First-principles data

We ran optB86b-vdW on r2SCAN geometries on the point defect Cu_C in vanadium aluminium carbide in P6₃/mmc, no. 194 (remark: not checked against measurements) and found that its defect formation energy of dissolved Cu, carbon chemical potential from diamond, Cu from its bulk is 5.76 eV.

When diffusion of the Al self-interstitial along the Σ9 (221)[1-10] symmetric tilt grain boundary in CsCl-type RuAl is calculated with RPBE (remark: not checked against measurements; the defect's lowest form includes an antisite, and might come apart), the E_segr vs the same defect in bulk RuAl (<0 = bound) is -4.78 eV.